Relaxed structures from a DFT study of Al(CH3CH(CH2)CH3)2Cl adsorbed on Al/Ru-terminated RuAl(110)

They can include metastable forms and reference structures, such as a clean host or a free molecule. Learned potentials proposed many of the starting structures, and made any amorphous part.

A slab (Al57C8ClH18Ru56), relaxed in rev-vdW-DF2 with the first 56 atoms held:
140
Lattice="14.6617 0 0 -4.8872 12.0953 0 0 0 25" pbc="T T F"
Al 3.665 0 6
Al 10.996 0 6
Ru 1.222 0.864 6
Ru 8.553 0.864 6
Al 6.109 1.728 6
Al 13.44 1.728 6
Ru 3.665 2.592 6
Ru 10.996 2.592 6
Al 1.222 3.456 6
Al 8.553 3.456 6
Ru -1.222 4.32 6
Ru 6.109 4.32 6
Al 3.665 5.184 6
Al 10.996 5.184 6
Ru 1.222 6.048 6
Ru 8.553 6.048 6
Al -1.222 6.912 6
Al 6.109 6.912 6
Ru 3.665 7.776 6
Ru 10.996 7.776 6
Al 1.222 8.639 6
Al 8.553 8.639 6
Ru -1.222 9.503 6
Ru 6.109 9.503 6
Al -3.665 10.367 6
Al 3.665 10.367 6
Ru 1.222 11.231 6
Ru 8.553 11.231 6
Al 0 0 8.116
Al 7.331 0 8.116
Ru 4.887 0.864 8.116
Ru 12.218 0.864 8.116
Al 2.444 1.728 8.116
Al 9.774 1.728 8.116
Ru 0 2.592 8.116
Ru 7.331 2.592 8.116
Al 4.887 3.456 8.116
Al 12.218 3.456 8.116
Ru 2.444 4.32 8.116
Ru 9.774 4.32 8.116
Al 0 5.184 8.116
Al 7.331 5.184 8.116
Ru -2.444 6.048 8.116
Ru 4.887 6.048 8.116
Al 2.444 6.912 8.116
Al 9.774 6.912 8.116
Ru 0 7.776 8.116
Ru 7.331 7.776 8.116
Al -2.444 8.639 8.116
Al 4.887 8.639 8.116
Ru 2.444 9.503 8.116
Ru 9.774 9.503 8.116
Al 0 10.367 8.116
Al 7.331 10.367 8.116
Ru -2.444 11.231 8.116
Ru 4.887 11.231 8.116
Al 3.671 0.009 10.225
Al 10.989 0.005 10.206
Ru 1.217 0.857 10.212
Ru 8.534 0.879 10.206
Al 13.435 1.729 10.202
Ru 3.656 2.574 10.204
Ru 10.995 2.604 10.204
Al 1.223 3.452 10.226
Al 8.54 3.453 10.244
Ru -1.22 4.32 10.215
Ru 6.124 4.321 10.196
Al 3.667 5.182 10.218
Al 11 5.186 10.226
Ru 1.223 6.037 10.21
Ru 8.563 6.049 10.21
Al -1.215 6.913 10.201
Al 6.109 6.91 10.219
Ru 3.672 7.775 10.21
Ru 11.002 7.776 10.214
Al 1.219 8.635 10.205
Al 8.559 8.64 10.197
Ru -1.23 9.505 10.206
Ru 6.116 9.503 10.208
Al -3.674 10.364 10.208
Al 3.669 10.372 10.193
Ru 1.219 11.234 10.217
Ru 8.548 11.231 10.212
Al 6.096 1.729 10.289
Al 4.89 3.462 12.191
Al 7.316 0.038 12.294
Ru 12.221 0.873 12.3
Al 2.41 1.746 12.33
Al 9.793 1.707 12.281
Ru -0.038 2.575 12.307
Al 12.2 3.477 12.348
Ru 2.452 4.336 12.334
Ru 9.765 4.311 12.33
Al 7.312 5.206 12.294
Ru -2.403 6.07 12.305
Ru 4.875 6.062 12.336
Al 2.423 6.928 12.304
Al 9.806 6.888 12.345
Ru -0.01 7.772 12.303
Ru 7.371 7.798 12.293
Al 4.918 8.634 12.329
Ru 2.473 9.516 12.285
Ru 9.757 9.486 12.304
Al 0.007 10.338 12.31
Al 7.317 10.39 12.343
Ru -2.454 11.227 12.287
Ru 4.864 11.22 12.294
Al 9.77 12.077 12.341
Ru 4.814 0.85 12.443
Al 0.016 5.163 12.351
Al -2.449 8.653 12.351
Ru 7.349 2.633 12.524
H 9.442 4.101 14.308
Al 5.803 2.333 14.448
H 3.172 4.159 14.401
H 5.156 5.67 14.362
H 8.586 1.604 14.732
C 7.985 2.526 14.78
Cl 5.319 0.153 14.899
H 3.715 6.572 15.028
H 7.33 5.237 15.105
C 8.883 3.701 15.22
C 4.404 5.736 15.205
C 3.671 4.412 15.396
H 7.383 2.299 15.711
H 10.585 2.432 15.73
C 4.623 3.269 15.771
C 8.105 4.876 15.799
H 8.773 5.721 16.022
H 1.838 5.37 16.102
H 5.019 5.985 16.087
H 4.02 2.426 16.154
C 9.973 3.227 16.183
C 2.534 4.572 16.408
H 1.963 3.637 16.505
H 10.64 4.056 16.464
H 5.238 3.607 16.628
H 7.608 4.577 16.737
H 9.518 2.826 17.104
H 2.938 4.828 17.401

A slab (Al57C8ClH18Ru56), relaxed in rev-vdW-DF2 with the first 56 atoms held:
140
Lattice="14.6617 0 0 -4.8872 12.0953 0 0 0 25" pbc="T T F"
Al 3.665 0 6
Al 10.996 0 6
Ru 1.222 0.864 6
Ru 8.553 0.864 6
Al 6.109 1.728 6
Al 13.44 1.728 6
Ru 3.665 2.592 6
Ru 10.996 2.592 6
Al 1.222 3.456 6
Al 8.553 3.456 6
Ru -1.222 4.32 6
Ru 6.109 4.32 6
Al 3.665 5.184 6
Al 10.996 5.184 6
Ru 1.222 6.048 6
Ru 8.553 6.048 6
Al -1.222 6.912 6
Al 6.109 6.912 6
Ru 3.665 7.776 6
Ru 10.996 7.776 6
Al 1.222 8.639 6
Al 8.553 8.639 6
Ru -1.222 9.503 6
Ru 6.109 9.503 6
Al -3.665 10.367 6
Al 3.665 10.367 6
Ru 1.222 11.231 6
Ru 8.553 11.231 6
Al 0 0 8.116
Al 7.331 0 8.116
Ru 4.887 0.864 8.116
Ru 12.218 0.864 8.116
Al 2.444 1.728 8.116
Al 9.774 1.728 8.116
Ru 0 2.592 8.116
Ru 7.331 2.592 8.116
Al 4.887 3.456 8.116
Al 12.218 3.456 8.116
Ru 2.444 4.32 8.116
Ru 9.774 4.32 8.116
Al 0 5.184 8.116
Al 7.331 5.184 8.116
Ru -2.444 6.048 8.116
Ru 4.887 6.048 8.116
Al 2.444 6.912 8.116
Al 9.774 6.912 8.116
Ru 0 7.776 8.116
Ru 7.331 7.776 8.116
Al -2.444 8.639 8.116
Al 4.887 8.639 8.116
Ru 2.444 9.503 8.116
Ru 9.774 9.503 8.116
Al 0 10.367 8.116
Al 7.331 10.367 8.116
Ru -2.444 11.231 8.116
Ru 4.887 11.231 8.116
Ru 1.214 0.865 10.208
Ru 8.554 0.866 10.21
Al 6.109 1.733 10.195
Al 13.431 1.725 10.209
Ru 3.661 2.597 10.217
Ru 10.99 2.59 10.212
Al 1.228 3.463 10.228
Al 8.546 3.462 10.206
Ru -1.228 4.312 10.207
Ru 6.09 4.334 10.209
Al 10.991 5.183 10.204
Ru 1.217 6.028 10.2
Ru 8.551 6.06 10.205
Al -1.217 6.911 10.226
Al 6.097 6.906 10.245
Ru 3.681 7.776 10.193
Ru 10.999 7.775 10.214
Al 1.218 8.633 10.204
Al 8.559 8.642 10.225
Ru -1.218 9.497 10.218
Ru 6.121 9.501 10.21
Al -3.659 10.368 10.201
Al 3.673 10.371 10.203
Ru 1.225 11.231 10.211
Ru 8.557 11.232 10.214
Al -1.224 12.093 10.207
Al 6.111 12.093 10.199
Al 3.655 5.184 10.293
Al 2.44 6.926 12.191
Al 7.353 0.002 12.34
Al 14.653 0.013 12.349
Ru 12.195 0.846 12.304
Ru 4.91 0.877 12.291
Al 2.449 1.702 12.315
Al 9.758 1.744 12.343
Ru -0.014 2.587 12.29
Ru 7.307 2.586 12.294
Al 12.212 3.438 12.34
Al 4.869 3.495 12.302
Ru 9.776 4.326 12.302
Al -0.032 5.201 12.308
Al 7.348 5.167 12.286
Ru 12.184 6.031 12.303
Al 9.759 6.93 12.347
Ru 0.017 7.801 12.342
Ru 7.327 7.769 12.328
Al -2.428 8.618 12.347
Al 4.871 8.658 12.297
Ru 2.439 9.528 12.281
Ru 9.813 9.526 12.306
Al 7.355 10.348 12.345
Al -0.01 10.385 12.336
Ru -2.452 11.229 12.301
Ru 4.908 11.243 12.299
Ru 2.373 4.307 12.451
Ru 4.905 6.091 12.526
H 0.58 7.404 14.278
H 6.989 7.585 14.3
Al 3.345 5.845 14.454
H 6.101 5.105 14.766
C 5.512 6.035 14.796
Cl 2.752 3.734 14.966
H 4.922 8.795 15.081
C 6.426 7.206 15.219
H 0.31 5.14 15.33
C 0.783 7.278 15.405
H 2.778 8.105 15.443
C 2.299 7.119 15.589
H 4.905 5.837 15.732
H 8.106 5.914 15.742
H -1.084 6.192 15.693
H 0.778 9.443 15.683
C 5.673 8.403 15.786
C -0.004 6.053 15.859
H -0.822 8.681 15.885
H 6.366 9.225 16.021
C 0.257 8.553 16.067
C 7.511 6.728 16.185
H 8.195 7.549 16.448
H 2.48 6.848 16.649
H 5.15 8.12 16.714
H 0.16 5.882 16.936
H 7.053 6.351 17.114
H 0.42 8.505 17.156

A slab (Al57C8ClH18Ru56), relaxed in rev-vdW-DF2 with the first 56 atoms held:
140
Lattice="14.6617 0 0 -4.8872 12.0953 0 0 0 25" pbc="T T F"
Al 3.665 0 6
Al 10.996 0 6
Ru 1.222 0.864 6
Ru 8.553 0.864 6
Al 6.109 1.728 6
Al 13.44 1.728 6
Ru 3.665 2.592 6
Ru 10.996 2.592 6
Al 1.222 3.456 6
Al 8.553 3.456 6
Ru -1.222 4.32 6
Ru 6.109 4.32 6
Al 3.665 5.184 6
Al 10.996 5.184 6
Ru 1.222 6.048 6
Ru 8.553 6.048 6
Al -1.222 6.912 6
Al 6.109 6.912 6
Ru 3.665 7.776 6
Ru 10.996 7.776 6
Al 1.222 8.639 6
Al 8.553 8.639 6
Ru -1.222 9.503 6
Ru 6.109 9.503 6
Al -3.665 10.367 6
Al 3.665 10.367 6
Ru 1.222 11.231 6
Ru 8.553 11.231 6
Al 0 0 8.116
Al 7.331 0 8.116
Ru 4.887 0.864 8.116
Ru 12.218 0.864 8.116
Al 2.444 1.728 8.116
Al 9.774 1.728 8.116
Ru 0 2.592 8.116
Ru 7.331 2.592 8.116
Al 4.887 3.456 8.116
Al 12.218 3.456 8.116
Ru 2.444 4.32 8.116
Ru 9.774 4.32 8.116
Al 0 5.184 8.116
Al 7.331 5.184 8.116
Ru -2.444 6.048 8.116
Ru 4.887 6.048 8.116
Al 2.444 6.912 8.116
Al 9.774 6.912 8.116
Ru 0 7.776 8.116
Ru 7.331 7.776 8.116
Al -2.444 8.639 8.116
Al 4.887 8.639 8.116
Ru 2.444 9.503 8.116
Ru 9.774 9.503 8.116
Al 0 10.367 8.116
Al 7.331 10.367 8.116
Ru -2.444 11.231 8.116
Ru 4.887 11.231 8.116
Al 3.663 -0.001 10.202
Ru 1.222 0.874 10.206
Ru 8.559 0.86 10.206
Al 6.11 1.726 10.219
Al 13.431 1.716 10.233
Ru 3.669 2.592 10.213
Ru 11.009 2.584 10.209
Al 1.231 3.46 10.209
Al 8.555 3.453 10.199
Ru -1.212 4.317 10.208
Ru 6.112 4.316 10.217
Al 3.669 5.183 10.201
Al 11 5.185 10.208
Ru 1.222 6.046 10.211
Ru 8.55 6.051 10.214
Al -1.225 6.909 10.201
Al 6.111 6.913 10.223
Ru 3.659 7.777 10.21
Ru 10.994 7.781 10.211
Al 1.213 8.631 10.208
Al 8.544 8.642 10.201
Ru -1.226 9.501 10.211
Ru 6.092 9.509 10.212
Al -3.663 10.376 10.207
Al 3.675 10.376 10.226
Ru 1.212 11.218 10.194
Ru 8.552 11.246 10.209
Al 6.109 12.089 10.298
Al 7.318 10.379 12.241
Al 7.276 0.027 12.252
Ru 4.858 0.846 12.302
Al 2.435 1.743 12.341
Al 9.814 1.687 12.272
Ru 0.01 2.604 12.287
Ru 7.362 2.615 12.32
Al 4.906 3.426 12.345
Al 12.209 3.482 12.315
Ru 2.468 4.333 12.305
Ru 9.758 4.305 12.285
Al 0.016 5.176 12.348
Al 7.314 5.208 12.34
Ru 4.862 6.027 12.302
Ru -2.423 6.052 12.303
Al 2.428 6.923 12.343
Al 9.799 6.892 12.33
Ru -0.02 7.759 12.304
Ru 7.371 7.78 12.333
Al 4.903 8.611 12.315
Al -2.446 8.65 12.346
Ru 2.43 9.499 12.282
Ru 9.783 9.493 12.28
Al 0.003 10.349 12.342
Ru -2.425 11.24 12.305
Al -4.856 12.083 12.316
Ru 12.284 0.889 12.472
Ru 4.818 11.186 12.484
H 7.304 8.335 14.249
H 3.602 11.207 14.212
H 7.939 1.818 14.485
Al 6.333 11.426 14.587
Cl 12.312 1.278 14.963
C 4.363 11.395 15.036
H 9.57 2.171 15.157
H 8.539 10.347 15.281
C 8.569 1.783 15.408
H 5.113 8.511 15.389
C 7.304 8.571 15.379
H 9.429 8.106 15.53
C 7.493 10.083 15.527
H 4.326 10.42 15.554
H 8.361 6.7 15.793
H 5.887 6.974 15.819
C 5.969 8.067 15.92
C 8.635 0.369 15.979
C 8.473 7.782 15.969
H 8.106 2.477 16.126
H 7.593 0.055 16.184
H 7.373 10.332 16.603
H 5.875 8.324 16.989
H 8.525 7.952 17.057
H 10.416 0.738 17.192
C 9.383 0.376 17.317
H 4.536 11.46 17.752
H 8.884 1.036 18.043

A slab (Al57C8ClH18Ru56), relaxed in rev-vdW-DF2 with the first 56 atoms held:
140
Lattice="14.6617 0 0 -4.8872 12.0953 0 0 0 25" pbc="T T F"
Al 3.665 0 6
Al 10.996 0 6
Ru 1.222 0.864 6
Ru 8.553 0.864 6
Al 6.109 1.728 6
Al 13.44 1.728 6
Ru 3.665 2.592 6
Ru 10.996 2.592 6
Al 1.222 3.456 6
Al 8.553 3.456 6
Ru -1.222 4.32 6
Ru 6.109 4.32 6
Al 3.665 5.184 6
Al 10.996 5.184 6
Ru 1.222 6.048 6
Ru 8.553 6.048 6
Al -1.222 6.912 6
Al 6.109 6.912 6
Ru 3.665 7.776 6
Ru 10.996 7.776 6
Al 1.222 8.639 6
Al 8.553 8.639 6
Ru -1.222 9.503 6
Ru 6.109 9.503 6
Al -3.665 10.367 6
Al 3.665 10.367 6
Ru 1.222 11.231 6
Ru 8.553 11.231 6
Al 0 0 8.116
Al 7.331 0 8.116
Ru 4.887 0.864 8.116
Ru 12.218 0.864 8.116
Al 2.444 1.728 8.116
Al 9.774 1.728 8.116
Ru 0 2.592 8.116
Ru 7.331 2.592 8.116
Al 4.887 3.456 8.116
Al 12.218 3.456 8.116
Ru 2.444 4.32 8.116
Ru 9.774 4.32 8.116
Al 0 5.184 8.116
Al 7.331 5.184 8.116
Ru -2.444 6.048 8.116
Ru 4.887 6.048 8.116
Al 2.444 6.912 8.116
Al 9.774 6.912 8.116
Ru 0 7.776 8.116
Ru 7.331 7.776 8.116
Al -2.444 8.639 8.116
Al 4.887 8.639 8.116
Ru 2.444 9.503 8.116
Ru 9.774 9.503 8.116
Al 0 10.367 8.116
Al 7.331 10.367 8.116
Ru -2.444 11.231 8.116
Ru 4.887 11.231 8.116
Al 3.673 0.005 10.209
Al 11.006 0 10.203
Ru 1.229 0.867 10.205
Ru 8.555 0.859 10.213
Al 6.113 1.732 10.202
Al 13.434 1.723 10.222
Ru 3.665 2.593 10.209
Ru 10.999 2.587 10.217
Al 1.22 3.456 10.2
Al 8.55 3.458 10.206
Ru -1.223 4.318 10.211
Ru 6.099 4.327 10.207
Al 3.66 5.182 10.217
Al 10.992 5.184 10.194
Ru 1.217 6.044 10.208
Ru 8.545 6.064 10.215
Al -1.224 6.916 10.21
Ru 3.67 7.764 10.21
Ru 10.987 7.781 10.216
Al 1.223 8.638 10.203
Ru -1.219 9.511 10.205
Ru 6.103 9.486 10.2
Al -3.669 10.365 10.22
Al 3.66 10.358 10.205
Ru 1.223 11.232 10.212
Ru 8.573 11.227 10.2
Al 6.121 6.922 10.256
Al 8.549 8.643 10.301
Al 7.323 10.368 12.196
Al -0.011 0.039 12.302
Ru 4.904 0.88 12.302
Ru 12.185 0.854 12.341
Al 2.458 1.719 12.341
Al 9.759 1.746 12.335
Ru 0.018 2.614 12.298
Ru 7.323 2.591 12.301
Al 12.231 3.432 12.343
Al 4.877 3.463 12.334
Ru 2.412 4.302 12.3
Ru 9.792 4.34 12.292
Al -0.017 5.208 12.342
Al 7.336 5.167 12.3
Ru 4.877 6.039 12.327
Ru 12.192 6.024 12.293
Al 2.443 6.899 12.326
Al 9.743 6.945 12.308
Ru 0.013 7.787 12.303
Al -2.411 8.613 12.307
Al 4.878 8.647 12.324
Ru 2.431 9.496 12.303
Al -0.003 10.379 12.346
Ru -2.433 11.238 12.286
Ru 4.869 11.24 12.28
Al 2.439 12.088 12.345
Ru 9.833 9.578 12.44
Ru 7.293 7.772 12.559
H 12.362 0.205 14.27
H 4.686 6.252 14.305
Al 8.144 9.204 14.454
H 7.58 6.271 14.733
C 7.287 7.316 14.917
Cl 10.359 9.172 14.936
H 9.715 11.909 15.344
C 5.056 6.186 15.369
C 7.532 12.079 15.4
H 5.561 5.217 15.5
H 5.413 8.287 15.488
H 6.166 10.407 15.478
H 8.111 7.571 15.643
C 7.253 10.584 15.597
H 10.345 0.612 15.659
H 13.999 1.461 15.668
C 5.963 7.356 15.719
C 13.817 0.391 15.855
H 11.533 1.929 15.86
C 11.345 0.86 16.048
H 4.131 6.19 15.967
H 7.487 10.34 16.653
H 13.924 0.207 16.937
H 11.338 0.697 17.139
C 6.245 7.335 17.229
H 6.774 6.41 17.51
H 6.87 8.188 17.53
H 5.31 7.382 17.808
